DFT results

Compound	Symmetry	System	Method	Remark	Result
Y5Nb2O12	C2/m	-	r2SCAN	-	lattice constant a 12.35 Å; lattice constant b 5.862 Å; lattice constant c 7.379 Å; density 5.361 g/cm³; mean distance to the nearest neighbour 2.127 Å; β of the conventional cell 107.5 °
LaAgPb	P63mc	-	r2SCAN	-	elastic constant C33 83.07 GPa; elastic constant C44 41.38 GPa; Poisson's ratio (Hill average) 0.266; longitudinal speed of sound in a polycrystal 3.458 km/s; transverse speed of sound in a polycrystal 1.953 km/s; elastic Debye temperature 214.0 K
Zr4N5	C2/m	-	N12	doubtful: it includes the strain energy of another functional's geometry	formation energy -1.48 eV per atom
La6Al2NO	Fm-3m	-1% biaxial strain in the (110) plane	MACE-MPA-0 (machine-learned potential)	-	energy relative to the unstrained cell 1.938 meV/atom; mean in-plane stress, positive in tension -1.217 GPa